Computed values

gaseous HfPh(OMe)3, name: trimethoxo(phenyl)hafnium
functional: binary-encounter-Bethe (BEB) theory on Hartree-Fock orbitals with an ωB97M-V threshold
remark: not checked against measurements; Hartree-Fock's electronic state may differ from DFT's
electron-impact ionization rate constant (Maxwellian EEDF, Te = 2 eV): 9.3e-16 m³/s
electron-impact ionization rate constant (Maxwellian EEDF, Te = 3 eV): 6.4e-15 m³/s
electron-impact ionization rate constant (Maxwellian EEDF, Te = 5 eV): 3.9e-14 m³/s
electron-impact ionization rate constant (Maxwellian EEDF, Te = 10 eV): 2e-13 m³/s

gaseous NiF(acac), name: (acetylacetonato)fluoronickel
functional: binary-encounter-Bethe (BEB) theory on Hartree-Fock orbitals with an ωB97M-V threshold
remark: not checked against measurements; its ionization threshold is unsure; Hartree-Fock's electronic state may differ from DFT's
electron-impact ionization rate constant (Maxwellian EEDF, Te = 2 eV): 2.3e-16 m³/s
electron-impact ionization rate constant (Maxwellian EEDF, Te = 3 eV): 1.9e-15 m³/s
electron-impact ionization rate constant (Maxwellian EEDF, Te = 5 eV): 1.4e-14 m³/s
electron-impact ionization rate constant (Maxwellian EEDF, Te = 10 eV): 8.5e-14 m³/s

gaseous cyclohexene
functional: binary-encounter-Bethe (BEB) theory on Hartree-Fock orbitals with an ωB97M-V threshold
remark: not checked against measurements
electron-impact ionization rate constant (Maxwellian EEDF, Te = 2 eV): 3.5e-16 m³/s
electron-impact ionization rate constant (Maxwellian EEDF, Te = 3 eV): 2.7e-15 m³/s
electron-impact ionization rate constant (Maxwellian EEDF, Te = 5 eV): 1.8e-14 m³/s
electron-impact ionization rate constant (Maxwellian EEDF, Te = 10 eV): 9.6e-14 m³/s

gaseous RuBr2(CO)3, name: dibromotricarbonylruthenium
functional: binary-encounter-Bethe (BEB) theory on Hartree-Fock orbitals with an ωB97M-V threshold
remark: not checked against measurements; Hartree-Fock's electronic state may differ from DFT's
electron-impact ionization rate constant (Maxwellian EEDF, Te = 2 eV): 6.4e-16 m³/s
electron-impact ionization rate constant (Maxwellian EEDF, Te = 3 eV): 4.8e-15 m³/s
electron-impact ionization rate constant (Maxwellian EEDF, Te = 5 eV): 2.8e-14 m³/s
electron-impact ionization rate constant (Maxwellian EEDF, Te = 10 eV): 1.4e-13 m³/s